monoclinic Pb₃SnSeSTe₂ in Cm, no. 8 was studied in PBEsol, where its relative energy vs. the Pm ordering with 40% heteroatomic pairs equals -1.971 meV atom⁻¹.